DFT results

[ωB97M-V//ωB97X-D3(BJ)] gaseous TiF(NH2), name: amidofluorotitanium: energy of the relaxed cation relative to the cation at the neutral geometry = -0.21 eV, energy change on structural relaxation of the anion after vertical electron attachment = -0.04 eV
[harmonic transition-state theory on r2SCAN+rVV10//rev-vdW-DF2] H-transfer step from adsorbed CH₂C(CH₂)CH₂O to the Ru(0001) surface, CH₂C(CH₂)CH₂O* → CH₂C(CH₂)CHO* + H* (remark: the same calculation in rev-vdW-DF2 missed its lab check on barriers): base-10 logarithm of the forward reaction rate constant in s⁻¹ at 200 °C = 9.0, base-10 logarithm of the forward reaction rate constant in s⁻¹ at 300 °C = 9.7, base-10 logarithm of the forward reaction rate constant in s⁻¹ at 400 °C = 10.3, base-10 logarithm of the per-site reverse rate constant in s⁻¹ at 300 °C and unit coverages = 5.7
[ωB97M-V//ωB97X-D3(BJ)] gas-phase dissociation TaCl2(OEt)⁻ → TaCl2⁻ + OEt (remark: not checked against measurements; a ground state's spin is unsure; a structure keeps a stray imaginary mode): dissociation energy (T = 0 K) = 4.18 eV
[a collision-limit estimate on PBE0-D3(BJ)] gas-phase reaction Zr(NMe2)3(OH) → Zr(NMe2)2(OH) + NMe2 (remark: not checked against measurements): upper limit of log10 k∞ (k∞ in s⁻¹) at 200 °C = -19.6, upper limit of log10 k∞ (k∞ in s⁻¹) at 300 °C = -12.9, upper limit of log10 k∞ (k∞ in s⁻¹) at 400 °C = -8.2